formula, space group, case, method, result
YAG (YAG), Ia-3d, "Au-for-Al substitution, on the 24d site with 4 O neighbours at a mean 1.77 Å", r2SCAN meta-GGA, "Q_Bader(Au), q = +3 1.49 e; Q_Bader(Au), q = +2 1.33 e; Q_Bader(Au), q = +1 1.23 e; Q_Bader(Au), q = 0 1.11 e; Q_Bader(Au), q = -1 0.73 e; Q_Bader(Au), q = -2 0.36 e"
ordered In0.75Al0.25As, P-43m, "Au at an interstitial site, an ordered alloy", r2SCAN+rVV10, "Q_Bader(Au), q = +1 -0.48 e"
HfZrO4, P-1, "interstitial Au, an ordered alloy", r2SCAN meta-GGA, "Q_Bader(Au), q = +3 1.04 e; Q_Bader(Au), q = +1 0.32 e; Q_Bader(Au), q = -1 -0.51 e"